We ran r2SCAN meta-GGA on a 2D slab of SnO (biaxial in-plane strain ε = +4%) and found that its lowest optical phonon at the zone centre (negative if imaginary) is 101.7 cm⁻¹.
When orthorhombic Ag2CuBi in Pmm2, #25 is calculated with SevenNet-l3i5 (machine-learned potential), the lowest optical phonon at the zone centre (negative if imaginary) is 17.37 cm⁻¹.
When Pb2HfTiO6 in Amm2 is calculated with DFT (PBEsol), the lowest optical phonon at the zone centre (negative if imaginary) is 19.23 cm⁻¹.
We ran SevenNet-0 (machine-learned potential) on rhombohedral CdHg4S5 in R3m, #160 and found that its lowest optical phonon at the zone centre (negative if imaginary) is 13.20 cm⁻¹.
When trigonal Ga6N5P in P3m1, #156 is calculated with PET-OMat-S (machine-learned potential), the lowest optical phonon at the zone centre (negative if imaginary) is 60.98 cm⁻¹.
When Ru4GeSi in P-6m2 is calculated with SevenNet-0 (machine-learned potential), the lowest optical phonon at the zone centre (negative if imaginary) is -80.80 cm⁻¹.
When orthorhombic GeSiO4 in Cmmm, #65 (+3% [010] uniaxial strain, lateral dimensions fixed) is calculated with optB88-vdW, the lowest optical phonon at the zone centre (negative if imaginary) is 188.7 cm⁻¹.
When trigonal CdHgSSe in P3m1, #156 (-0.75% strain applied along the [11-20] axis) is calculated with Stillinger-Weber (force field), the lowest optical phonon at the zone centre (negative if imaginary) is 67.72 cm⁻¹.
When hexagonal ScTlS2 in P63/mmc, #194 ((10-10)-plane biaxial strain: +2.4%, cell clamped out of plane) is calculated with DFT (PBE), the lowest optical phonon at the zone centre (negative if imaginary) is 26.37 cm⁻¹, the mean electronic relative permittivity is 8.402 and the long-wavelength refractive index (mean over directions) is 2.899.
We ran DFT-LDA on trigonal Hg2PI in P3m1, #156 and found that its lowest optical phonon at the zone centre (negative if imaginary) is 20.23 cm⁻¹.
We ran SevenNet-l3i5 (machine-learned potential) on kieserite (MgH2SO5) and found that its lowest optical phonon at the zone centre (negative if imaginary) is 74.15 cm⁻¹.
We ran PBE+D3(BJ) on rhombohedral NiBr2 in R-3m, #166 and found that its lowest optical phonon at the zone centre (negative if imaginary) is 104.0 cm⁻¹.